DFT results

Within transition-state theory on r2SCAN+rVV10, the reaction OH* + BuSH → SBu* + H2O (BuSH = butanethiol) on TiN(111), with a full layer of O in the places of the next N, and H on one O in three (0.93 nm² cell, gas at 10 Pa) (remark: not checked against measurements) is found to have a log10(A_des / s⁻¹) for the gaseous product at 250 °C of 12.3 and a log10 of the rate coefficient for desorption of the gaseous product in s⁻¹ at 250 °C of 12.7.

the elementary step CHCHCH* + * → C2H2* + CH* on Si-terminated NiSi2(111) was studied in rev-vdW-DF2, where its transition-state C–C bond length for the bond being broken equals 2.38 Å, its rigid-slab imaginary frequency at the first-order saddle point, given as a positive number equals 316 cm^-1, its Q_ads^TS (Bader, net) equals -2.39 e and its ΔZPE‡ (forward) equals -0.12 eV.

dissociation of adsorbed SiF2N(CH3)2 into SiFN(CH3)2* and F* on Si-terminated NbSi2(10-12) was studied in rev-vdW-DF2 (remark: this method missed its lab check), where its intrinsic activation energy of the surface step, from the adsorbed reactant equals 1.09 eV.

the gas-phase reaction InEt2(hmds) → InHEt(hmds) + C2H4 (hmds: bis(trimethylsilyl)amido) was studied in transition-state theory on r2SCAN-D4//PBE0-D3(BJ) (remark: not checked against measurements), where its log10 k∞ (s⁻¹) at 200 °C equals -5.7, its log10 k∞ (s⁻¹) at 300 °C equals -2.4 and its log10 k∞ (s⁻¹) at 400 °C equals -0.1.

Shear displacement of 1/6[11-2] across the (111) slip plane in C (carbon) (Fd-3m) (in the glide set) was studied in LDA on r2SCAN geometries (remark: not checked against measurements), where its unstable stacking-fault energy, relaxed only along the normal equals 5782 mJ/m² and its GSFE at full slip (normal relaxation only) equals 270 mJ/m².

N on O's site in alpha-Al2O3 (R-3c) (charge +5, N relaxed off the site, like an interstitial beside a vacancy, no free-carrier scattering, 1e20 defects/cm³, averaged over directions) was studied in HSE06 (partly with r2SCAN force constants) + T-matrix and Boltzmann transport (remark: the same calculation in r2SCAN missed its lab check on dopants that give free carriers; the defect's scattering is probably a little low), where its phonon heat conductivity at a temperature of 200 K equals 38.3 W/(m K), its phonon heat conductivity at a temperature of 400 K equals 18.6 W/(m K) and its phonon heat conductivity at a temperature of 600 K equals 13.2 W/(m K).

The 13 non-hydroxyl O atoms (those within 4 Å of the defect) at interstitial H (charge +1; as a hydroxyl; nearest metals Zn at 2.4 Å, Zn at 2.5 Å, Zn at 2.6 Å, In at 2.7 Å and Zn at 2.8 Å) in amorphous In-Zn-O with In:Zn = 1:3 was studied in DFT (r2SCAN) (remark: not checked against measurements; a learned potential made the glass; includes a lasting rearrangement of the glass; without the cell's charged background, about 0.2 eV higher per unit of positive charge), where its average O 1s XPS binding-energy shift (initial-state approximation, referenced to the same atoms without the defect) equals 0.05 eV.

the gas-phase reaction [ScEt3]2 → 2 ScEt3 was studied in a collision-limit estimate on PBE0-D3(BJ) (remark: not checked against measurements), where its log10(k∞,max/s⁻¹) at 200 °C equals -1.7, its log10(k∞,max/s⁻¹) at 300 °C equals 2.0 and its log10(k∞,max/s⁻¹) at 400 °C equals 4.7.

Fe-substituted polar orthorhombic ZrO2 with Fe on 12.5% of cation sites and 3.12% of the O sites vacant to compensate it (stress-free, one quasi-random Zr28Fe4O62 cell, uniform polarization reversal with the polar and spacer layers swapping roles) was studied in DFT (r2SCAN) (remark: the same calculation in r2SCAN+rVV10 missed its lab check; real films switch at far lower fields), where its ideal coercive field from the steepest point of the switching energy profile, forward equals 11.0 MV/cm and its intrinsic coercive field from the maximum slope of the switching path, backward equals 4.7 MV/cm.

Within ωB97M-V//ωB97X-D3(BJ), the gas-phase ion-pair formation e⁻ + GeH3(SMe) → GeH3⁺ + SMe⁻ + e⁻ (remark: not checked against measurements) is found to have a thermochemical threshold E_th(0 K) of 9.22 eV.

Cu on Zn's site next to a vacancy of Zn in wurtzite ZnO (P63mc) (charge +1, spin 2, about C1 symmetry, nucleus: Cu with 4 O at 1.82 to 1.94 Å, part of the defect and with the most spin) was studied in DD-PBE0 on HSE06 geometries (remark: the ground state is unsure; sensitive to the k-mesh), where its spin-up minus spin-down electron count in the atom's Voronoi cell equals 0.979 electrons.

Within LC-ωPBE-D3(BJ)/SMD//B3LYP-D4, the wet chemical oxidation of the Si-Si bond of Si(OH)3-SiH3 (Si cluster model) with aqueous Cl2 (3 further explicit waters, etchant at 1 mol/L, one-step oxidation) (remark: this method missed its lab check) is found to have a ΔG of the reactant complex vs. separated reactants (25 °C) of 19.6 kJ/mol, a Gibbs energy of the transition state relative to the separated reactants (2 Si-Cl bonds form, Si-Si breaks and Cl-Cl breaks, 25 °C) of 97.3 kJ/mol and a G(product complex) − G(separated reactants) at 25 °C of -406.7 kJ/mol.